Simulation summary

At the PBEsol on r2SCAN geometries level, a recoiling Sb atom in GaSb in F-43m (bonded to 4 Ga, 144-atom cell at 0 K, kicked along [0.17 -1 0.01], 48° from pointing at a bonded neighbour, on a line that passes 1.8 Å from the Ga atom 4.8 Å ahead, one trajectory after a recoil of 15.7 eV) (remark: not checked against measurements) shows a stored defect energy after relaxation of 1.23 eV. At the r2SCAN on HSE06 geometries level, a pair made of Nb at the Hf position and an O self-interstitial in monoclinic HfO<sub>2</sub> (charge -2, spin 1/2, about C1 symmetry, nucleus: Hf with 8 O at 2.07 to 2.53 Å, 3.37 Å from the atom with the most spin) shows a spin-up minus spin-down electron count in the atom's Voronoi cell of 0.005 electrons. According to r2SCAN+rVV10//rev-vdW-DF2, the reaction MoOCl4* + Si* → MoOCl3* + SiCl* on Si-terminated tetragonal MoSi2(112) precovered with 16.9 Si per nm² (1.24 nm² cell) (remark: the same calculation in rev-vdW-DF2 missed its lab check on clean surfaces' barriers; the surface itself rearranges; the layer rearranges into a lower form than its reference; the layer has a lower arrangement that the search missed; the barrier may be too high, as the path starts above the reactants' lowest state; the barrier may be too low, as DFT didn't follow the whole path; DFT didn't follow the whole path) has an E<sub>TS</sub> − E<sub>IS</sub>, with the reactants adsorbed separately as the initial state of 1.53 eV. At the r²SCAN level, a pair made of N at the O position and N at the O position in argutite (GeO<sub>2</sub>) (charge -1, C1 symmetry, atom: the defect's N with the longer distance to its nearest Ge, with 3 Ge as neighbours) shows an Einstein frequency along the stiffest axis (all other atoms fixed) of 829 1/cm, a single-atom vibrational frequency along the axis of intermediate stiffness with all other atoms frozen of 682 1/cm and a lowest principal Einstein frequency of the atom with the rest of the lattice held fixed of 410 1/cm. At the harmonic transition-state theory on rev-vdW-DF2 level, the reaction cyclo[CH2CH2CHCHCH]* → CpH* + H* on Al-terminated Ni2Al3(10-11) (remark: this method missed its lab check on barriers) shows a lg(k<sub>fwd</sub>/s⁻¹) at 200 °C of 2.7, a lg(k<sub>fwd</sub>/s⁻¹) at 300 °C of 4.5, a lg(k<sub>fwd</sub>/s⁻¹) at 400 °C of 5.9 and a log10 of the reverse rate constant in s⁻¹ at 300 °C, per site at unit coverages of 3.3. At the r2SCAN ΔSCF on r2SCAN+rVV10 geometries level, a surface Co atom (bonded to 9 Co, and to S of the adsorbate; 0.1 Å above the adsorbate-free surface's top heavy atom) beside intact adsorbed thiophene on bare Co(0001) (coverage 1.19 per nm²) (remark: its lab check passed, but had no case like this; at best metastable, as a reacted form is lower; about the mean of a spin-split line) shows a Co 2p3/2 binding energy shift relative to the substrate peak of -0.12 eV, an initial-state contribution to the Co 2p3/2 core-level shift relative to the substrate peak of -0.24 eV and a core-hole screening contribution to the Co 2p3/2 BE shift relative to the substrate signal of 0.12 eV. According to r2SCAN+rVV10, antipolar Pbca HfO<sub>2</sub> co-doped with 12.5% Gd on the cation sublattice and 6.25% F on the anion sublattice (zero pressure, one Hf<sub>28</sub>Gd<sub>4</sub>O<sub>60</sub>F<sub>4</sub> SQS) (remark: not checked against measurements) has an energy relative to the polar o-phase (Pca2_1) of -14.3 meV per formula unit. At the r2SCAN+rVV10 with PBEsol's Born charges and ε∞ level, B1 CaO with 2 substitutional Ba on the Ca sublattice per 16-formula-unit supercell (one quasi-random cell, stress-free, space group Fmmm, pseudocubic axes a ≤ b ≤ c, single domain at 0 K and fixed strain) (remark: not checked against measurements) shows a large-signal permittivity along c over ±1 MV/cm of 23.0, an electric-field-induced polarisation in the c direction at 1 MV/cm of 1.95 μC/cm2 and a c-axis energy storage density (ESD) at 1 MV/cm of 0.97 J/cm³. At the rev-vdW-DF2 level, TiCl<sub>4</sub>* + SiI<sub>3</sub>* → TiCl<sub>3</sub>* + SiClI<sub>3</sub>* on Ti<sub>5</sub>Si<sub>3</sub>(0001) (Si/Ti termination) (remark: this method puts whole depositions too far uphill; the program warned about an electronic state; an adsorbed state has a lower form, perhaps behind a barrier; a pose with a barely broken bond is lower) shows a ΔE of reaction with adsorbates at infinite separation of 1.22 eV. At the r2SCAN on HSE06 geometries level, Cr at the Si position in zinc-blende CSi (3C polytype, charge +1, spin 1/2, about D2d symmetry, nucleus: C with 4 Si at 1.88 to 1.90 Å, 4.74 Å from the atom with the most spin, mean of 4 alike) (remark: in a test radical the isotropic part was over 25% off the all-electron value) shows an isotropic ¹³C hyperfine coupling constant of -1.51 MHz and an axial component b of the carbon-13 hyperfine tensor (A∥ = a + 2b) of -0.59 MHz. At the r²SCAN level, interstitial H in non-crystalline Sn-Zn oxide of metal ratio Sn:Zn = 2:1 (defect charge -1, H bridging two Zn at 1.53 and 1.70 Å, H to nearest O 2.40 Å) (remark: a learned potential made the glass; this method's wavenumbers just missed their lab check) shows a maximum harmonic vibrational wavenumber of H of 1936 1/cm and a Bader charge of H of -0.36 e. At the r2SCAN ΔSCF on r2SCAN+rVV10 geometries level, a surface O atom (bonded to H and 2 Ga; level with the adsorbate-free surface's top heavy atom) beside reacted HF (split into F (on Ga) and H (on O)) on bare (010) β-Ga<sub>2</sub>O<sub>3</sub> (adsorbed at an areal density of 0.73/nm²) (remark: its lab check passed, but had no case like this; the surface is metastable, as it has a lower form; other products may be lower) shows a binding energy E<sub>b</sub> of the oxygen 1s level with respect to the vacuum level of the surface without adsorbates (calibrated to one measured line) of 538.69 eV, an O 1s binding energy shift relative to the substrate peak of 2.35 eV, an initial-state contribution to the O 1s core-level shift relative to the substrate peak of 1.46 eV and a core-hole screening contribution to the O 1s BE shift relative to the substrate signal of 0.89 eV. According to transition-state theory with Eckart tunneling on PBE0-D3(BJ)//ωB97X-D3(BJ), the gas-phase reaction RuCp2 + SiCl(OSiH3)3 → RuCpCl + Si(OSiH3)3(cyclo[CHCHCHCHCH]) (second reactant: a molecular model of a chloride; surface modeled: silica) (remark: not checked against measurements) has a log₁₀ of the rate coefficient in cm³ molecule⁻¹ s⁻¹ at 100 °C in the high-pressure limit of -47.2, a log₁₀ of the rate coefficient in cm³ molecule⁻¹ s⁻¹ at 200 °C in the high-pressure limit of -40.7, a log₁₀ of the rate coefficient in cm³ molecule⁻¹ s⁻¹ at 300 °C in the high-pressure limit of -36.3 and a log₁₀ of the rate coefficient in cm³ molecule⁻¹ s⁻¹ at 400 °C in the high-pressure limit of -33.2. According to r2SCAN+rVV10, Pca21 HfO<sub>2</sub> with S replacing 1.56% of the anions (unstrained Hf<sub>32</sub>O<sub>63</sub>S supercell) has a mean strain-clamped static permittivity, electronic plus ionic of 21.4, an ε<sub>aa</sub>(0) at fixed strain, a being the long axis of 19.2, an ε<sub>22</sub>^S (static) of 23.2 and an ε<sub>33</sub>^S (static, polar axis c) of 21.8. At the r2SCAN+rVV10 level, a 6-layer stack of BN in Ab Ca Ab Bc Ab Bc stacking (stacking written from the bottom layer up, anion sites capitalized) (remark: not checked against measurements) shows a VBM energy at 0.95 of the way from Γ to K, with the vacuum level above the slab set to zero of -5.894 eV, a proportion of the valence-band-edge state localised in layer 1 from the bottom of 14 %, a proportion of the valence-band-edge state localised in layer 2 from the bottom of 79 %, a proportion of the valence-band-edge state localised in layer 3 from the bottom of 7 %, a proportion of the valence-band-edge state localised in layer 4 from the bottom of 0.00 % and a proportion of the valence-band-edge state localised in layer 5 from the bottom of 0.00 %. At the ωB97X-D3(BJ) level, the reactant complex of the gas-phase ligand exchange Ir(hfac)(CO)2 + AlCl3 → IrCl(CO)2 + Al(hfac)Cl2 (singlet; hfac: hexafluoroacetylacetonate) shows an Al–O distance (bond formed in the reaction) of 1.92 Å and a Mayer bond order of the new Al–O bond made by the reaction of 0.52.